HSE06 gives O_i near the SiO$_2$/4H-SiC interface, polar (0001) and (000-1) faces (3.1 Å into the amorphous SiO2 from interface 1, the Si face, (0001), of 4H-SiC against SiO2, bonded to 1 O + 1 Si at charge 0, bonded to 2 Si at charge -2) (remark: one site in one model; shallow levels aren't counted) a lowest-formation-energy charge state with the Fermi level at the valence band edge of 4H-SiC of 0.00 e and a q at E$_F$ = E$_{CBM}$ (4H-SiC) of -2 e.